Computed values

When the Hf-Ag-Cu-Ni compound Hf8Ag2CuNi [I4/mmm, no. 139] is calculated with DFT-HSE06, the E_form is -0.15 eV/atom.
We ran DFT-PBEsol on the Ni-Cu-Al compound Ni2CuAl [P4/mmm, no. 123] and found that its average volume per atom is 11.1 Å^3/atom.
When the Ni-Pb compound Ni5Pb [Cmmm, no. 65] is calculated with rev-vdW-DF2, the density of states N(E) averaged over approximately E_F ± 0.2 eV is 1.522 states/eV per atom, the DOS spin polarization near E_F is -21.34 % and the max. atomic spin moment m_s is 0.125 μ_B.
We ran DFT-PBEsol on Zn2GaAl [C2/m] (at 8 GPa) and found that its lowest ω_opt(Γ) (< 0 if imaginary) is 83.39 cm^-1.
We ran r2SCAN+rVV10 on Cd2Be3S2Te3 [R3m] and found that its direction-averaged hole mass m_h (harmonic mean) is 0.394 m_e.
When NaLiBe2Sb2 (sodium lithium beryllium antimonide) [P-3m1, no. 164] (+2.4% uniaxial strain along [11-20]) is calculated with AM05, the lowest ω_opt(Γ) (< 0 if imaginary) is 47.48 cm^-1.
When MgZnO2 [P4/nmm] (-3% biaxial strain in the (001) plane) is calculated with DFT-PBEsol, the average volume per atom is 9.3 Å^3/atom.
We ran HSE03+SOC on Ba4LiZn [P4/mmm] and found that its density of states N(E) averaged over approximately E_F ± 0.2 eV is 1.061 states/eV per atom.